Calculated properties

Fr2CsK3I6 (space group C2/m) | DFT (r2SCAN) | ε(0) 5.2
K4Se3S (space group P3m1) | DFT-PBEsol | harmonic average of the effective mass of holes over crystal directions 0.835 m_e | modulus of rigidity (Hill average) 9.41 GPa | E_Hill 23.70 GPa | frequency of the highest optical mode at Γ in the computed cell 353.4 cm⁻¹ | mixing enthalpy with respect to P63/mmc KS and P63/mmc KSe 5.350 meV per atom | VRH Poisson's ratio 0.259
10H-SiC (space group P3m1), +1% uniaxial strain along [0001] | GFN1-xTB (tight binding) | total energy per atom referenced to zero strain 1.477 meV per atom | σ (uniaxial, tension positive) 4.175 GPa
As1 Ti1 (space group P-6m2), -2% equibiaxial strain in (0001) | AM05 | net spin moment 0.31 μB per atom
Bi1 Cl6 Cs2 Li1 (space group Fm-3m) | DFT (r2SCAN) (remark: without LO-TO splitting) | top zone-centre optical mode 274 cm⁻¹
Mo3 N4 Ti1 (space group P-3m1) | r2SCAN+SOC | theoretical band gap 0.00 eV
Ag2 Au1 In1 (space group I-4m2) | DFT-PBEsol | elastic stiffness coefficient c13 111.2 GPa | elastic stiffness coefficient c33 131.1 GPa | elastic stiffness coefficient c44 43.29 GPa | unscreened plasma energy averaged over polarisation directions 8.505 eV | ω_p (basal plane) 8.330 eV | intraband plasma frequency ω_p (E ∥ c) 8.846 eV
Ag1 Cu1 Hg1 Sn1 Te4 (space group I-4) | hybrid DFT (HSE06) | theoretical minimum direct energy gap 0.337 eV | harmonic average of the effective mass of holes over crystal directions 0.101 m_e
HfPtNi2 (space group P4/mmm) | DFT-PBEsol | formation energy -0.75 eV per atom
Ag2 Hg1 S1 Si1 Te3 (space group Cm) | DFT-PBEsol | lowest ω_opt(Γ) (< 0 if imaginary) 23.16 cm⁻¹
N6 Ta3 Ti2 Zr1 (space group P4/mmm) | DFT-PBEsol | V/N 10.3 A^3/atom
Al2 Ga3 P1 Sb4 (space group R3m) | DFT (r2SCAN) | theoretical band gap 0.00 eV
NaScSe2 (space group I-42d) | DFT (r2SCAN) (remark: doubtful: it relaxed to a cell whose proportions differ from the given one's by over 8%) | theoretical minimum direct energy gap 3.157 eV
Ge1 Li1 Pd1 Y1 (space group F-43m) | PET-OMat-S (machine-learned potential) (remark: without LO-TO splitting) | top zone-centre optical mode 333 cm⁻¹
Pb3 S2 Se1 (space group Immm) | PET-MAD-S 1.6 (machine-learned potential) (remark: without LO-TO splitting) | top zone-centre optical mode 200 cm⁻¹
Cd3S2Te (space group P63mc) | DFT (r2SCAN) (remark: without LO-TO splitting) | top zone-centre optical mode 289 cm⁻¹